BiAs7S12 (space group Pm), under biaxial strain of -1.6% in the (010) plane by r2SCAN+D3(BJ) → ΔE vs. the undeformed cell 1.533 meV per atom, mean biaxial stress (tension positive) -0.718 GPa
C13H12N2O2 (space group P-1), under biaxial strain of +1.6% in the (001) plane by rVV10 → ΔE vs. the undeformed cell 0.173 meV per atom, mean biaxial stress (tension positive) 0.198 GPa
GaCsSe3 (space group Cc), under +1.5% shear between [100] and [010] by PET-OMat-S (machine-learned potential) → ΔE vs. the undeformed cell 0.048 meV per atom, shearing stress 0.047 GPa
CoPt2Ni9 (space group P4/mmm), +1.6% uniaxial strain along [100], other dimensions held by EAM (force field) → ΔE vs. the undeformed cell 2.249 meV per atom, longitudinal stress in uniaxial tension (+) or compression (−) 3.936 GPa
Ge7Si (space group P-4m2), +2% uniaxial strain along [100], other dimensions held by Tersoff (force field) → ΔE vs. the undeformed cell 4.378 meV per atom, longitudinal stress in uniaxial tension (+) or compression (−) 3.109 GPa
In8NAs7 (space group R3), under +3% shear between [1-100] and [0001] by optPBE-vdW → ΔE vs. the undeformed cell 1.650 meV per atom, shearing stress 0.687 GPa
ordered In0.5Ga0.25Al0.25N (space group Amm2), -0.5% strain applied along the [100] axis by GFN1-xTB (tight binding) → ΔE vs. the undeformed cell 0.125 meV per atom, longitudinal stress in uniaxial tension (+) or compression (−) -0.542 GPa
Ag3CuLaSi2 (space group Amm2), under biaxial strain of -3% in the (001) plane by PET-OMat-S (machine-learned potential) → ΔE vs. the undeformed cell 12.15 meV per atom, mean biaxial stress (tension positive) -3.676 GPa
AgRu5MoW (space group Amm2), under biaxial strain of +1.6% in the (001) plane by r2SCAN → ΔE vs. the undeformed cell 11.31 meV per atom, mean biaxial stress (tension positive) 8.016 GPa
ordered MoTe1.75Se0.25 (space group Cm), under biaxial strain of -1.2% in the (100) plane by rev-vdW-DF2 → ΔE vs. the undeformed cell 3.718 meV per atom, mean biaxial stress (tension positive) -1.959 GPa
ordered WSe1.25S0.75 (space group Cm), +1.5% strain applied along the [010] axis by r2SCAN+D3(BJ) → ΔE vs. the undeformed cell 2.702 meV per atom, longitudinal stress in uniaxial tension (+) or compression (−) 2.963 GPa
gamma′-Co4N, +1% strain applied along the [001] axis by PBEsol → ΔE vs. the undeformed cell 1.167 meV per atom, longitudinal stress in uniaxial tension (+) or compression (−) 3.733 GPa